Computed values

Crystal & Space group & System & Theory & Remark & Defect formation enthalpy ΔH_f [eV] \\
\hline
Na2Cd3S4 & No. 215 & neutral Na-site vacancy (site 2 of 2), vs. pure elements, 36 atoms/cell & PET-MAD-S 1.6 (machine-learned potential) & - & 3.7 \\
Sn2S2SeTe & No. 156 & neutral H interstitial, vs. pure elements, 36 atoms/cell & r²SCAN+rVV10 & - & 0.4 \\
zinc-blende aluminum arsenide & No. 216 & neutral As-site vacancy, 32-atom cell, As-rich growth conditions & r2SCAN meta-GGA & doubtful: it includes the strain energy of another functional's geometry & 4.9 \\
TaMo & No. 65 & neutral Mo-site vacancy, 32-atom cell, Ta-rich growth conditions & DFT (PBEsol) & - & 3.7 \\
Ge3Si & No. 166 & neutral Ge on the Si site, 32-atom cell, Si-rich growth conditions & DFT (PBEsol) & - & -0.1 \\
In2GaAlN4 & No. 8 & neutral Al on the In site (site 1 of 2), vs. pure elements, 32 atoms/cell & PET-OMat-S (machine-learned potential) & - & -2.7 \\
ZrPt3Si4 & No. 6 & neutral Zr-site vacancy, vs. pure elements, 32 atoms/cell & DFT-LDA & doubtful: it includes the strain energy of another functional's geometry & 2.5 \\
germanium(IV) nitride & No. 159 & neutral N-site vacancy (site 2 of 4), 28-atom cell, N-rich growth conditions & PBE+D3(BJ) & doubtful: it includes the strain energy of another functional's geometry & 2.7 \\